With ωB97X-D3(BJ), we obtain for gaseous RuH(CH3)(CO)4 a dipole moment of 0.93 D. Calculations on an Al atom (bonded to O and 2 C, and to O of the surface) of intact adsorbed AlMe2(OiPr) on SiO2 (amorphous, 4.1 surface OH per nm²) (coverage = 0.69/nm2) with r²SCAN on r²SCAN+rVV10 geometries (remark: one small patch, and a learned potential made the glass; the surface is metastable, as it has a lower form; at best metastable, as a reacted form is lower) yield a net Bader charge of the aluminum atom in the ground state of 2.35 e, a Q_Bader of Al (final state, incl. core-hole charge) of 2.55 e and a Bader electron gain ΔN of the adsorbate in response to core ionization (overestimates the transferred charge) of 0.16. Calculations on the gas-phase reaction Ti(NH2)(NMe2)3 → Ti(NH2)(NMe2)2 + NMe2 with a collision-limit estimate on r²SCAN-D4//PBE0-D3(BJ) (remark: not checked against measurements) yield an upper-limit estimate of log10(k∞ / s⁻¹) at T = 200 °C of -15.3, an upper-limit estimate of log10(k∞ / s⁻¹) at T = 300 °C of -9.2 and an upper-limit estimate of log10(k∞ / s⁻¹) at T = 400 °C of -4.9. Calculations on an In atom (bonded to 6 O; 3.19 Å from the defect) at an O vacancy holding one H (charge -1; as H on metal; the missing O was bonded to 1 In and 2 Ga; nearest metals Ga at 1.7 Å, Ga at 1.9 Å, In at 2.0 Å, In at 3.2 Å and Ga at 3.2 Å) in a-InGaO (In:Ga = 3:1) with r2SCAN (remark: not checked against measurements; a learned potential made the glass; it may ionize in a larger cell; metals trap two of the electrons, and in HSE06 such forms are almost never as stable as charge +1; without the cell's charged background, about 0.2 eV higher per unit of positive charge; with the core hole its sign may differ) yield an initial-state In 1s binding energy relative to the average for indium in the defect-free film of 0.27 eV and an initial-state contribution to the In 1s binding energy shift, referenced to the same atom with no defect present of 0.01 eV.